Task: estimate the r²SCAN+rVV10 result for a regular Al-O bond near the interface of Al2O3 on Si(001) (1.8 Å into the amorphous Al2O3 from interface 1, the upper (001) face of Si against Al2O3, total charge 0, reaction: Al-O + H2O → Al-OH + H-O) (remark: one path at one site in one model; an end point may not be fully relaxed; not checked against measurements).
Answer: EFS relative to neutral site + H2O(g) -0.72 eV